At the ωB97M-V/SMD//B3LYP-D4 level, the second transition state in the aqueous cleavage of the Ge-Cl bond of Ge(OH)3-Cl by OH⁻ (3 further explicit waters, etchant at 1 mol/L, associative path; at this point: H transfer) shows a Wiberg bond index of the Ge–Cl bond to the leaving group of 0.56, an intrinsic atomic orbital partial charge on the central germanium atom of 1.58 e and an IAO charge on the leaving Cl of -0.56 e.
According to ωB97M-V/SMD//B3LYP-D4, the third transition state in the aqueous cleavage of the Ge-Cl bond of Ge(OH)3-Cl by water (3 further explicit waters, in pure water, associative path; at this point: Ge-Cl breaks) has a Wiberg bond index of the Ge–Cl bond to the leaving group of 0.27, an intrinsic atomic orbital partial charge on the central germanium atom of 1.70 e and an IAO charge on the leaving Cl of -0.72 e.